Computed values

Cs$_3$SrSiS$_4$I (C2/c, no. 15)
functional: r²SCAN
lattice thermal conductivity in its best direction at 300 K by the Boltzmann equation in r2SCAN: 0.24 W/(m K)

ThZnSbN (P4/nmm, no. 129), temperature: 300
functional: r²SCAN
lattice thermal conductivity in its best direction at 300 K by the Boltzmann equation in r2SCAN: 6.23 W/(m K)
mean lattice thermal conductivity with one isotope of each element at 300 K by the Boltzmann equation in r2SCAN: 4.66 W/(m K)
share of the heat-carrying phonons' scattering that is by four-phonon collisions at 300 K by the Boltzmann equation in r2SCAN: 12.2 %
free path beyond which half of the heat is carried at 300 K by the Boltzmann equation in r2SCAN: 12.0 nm
lattice thermal conductivity along a at 300 K by the Boltzmann equation in r2SCAN: 6.23 W/(m K)
lattice thermal conductivity along b at 300 K by the Boltzmann equation in r2SCAN: 6.23 W/(m K)

Tl$_3$PbZrTe$_4$I (P4$_1$, no. 76), temperature: 300
functional: r2SCAN+rVV10
lattice thermal conductivity in its best direction at 300 K by the Boltzmann equation in r2SCAN: 0.45 W/(m K)
mean lattice thermal conductivity with one isotope of each element at 300 K by the Boltzmann equation in r2SCAN: 0.41 W/(m K)
share of the heat-carrying phonons' scattering that is by four-phonon collisions at 300 K by the Boltzmann equation in r2SCAN: 15.9 %
free path beyond which half of the heat is carried at 300 K by the Boltzmann equation in r2SCAN: 11.7 nm
lattice thermal conductivity along a at 300 K by the Boltzmann equation in r2SCAN: 0.38 W/(m K)
lattice thermal conductivity along b at 300 K by the Boltzmann equation in r2SCAN: 0.38 W/(m K)

Be4MoO7 (P63mc), temperature: 300
functional: r²SCAN
lattice thermal conductivity in its best direction at 300 K by the Boltzmann equation in r2SCAN: 31.42 W/(m K)
mean lattice thermal conductivity with one isotope of each element at 300 K by the Boltzmann equation in r2SCAN: 30.92 W/(m K)
share of the heat-carrying phonons' scattering that is by four-phonon collisions at 300 K by the Boltzmann equation in r2SCAN: 2.5 %
free path beyond which half of the heat is carried at 300 K by the Boltzmann equation in r2SCAN: 192.4 nm
lattice thermal conductivity along a at 300 K by the Boltzmann equation in r2SCAN: 28.24 W/(m K)
lattice thermal conductivity along b at 300 K by the Boltzmann equation in r2SCAN: 28.24 W/(m K)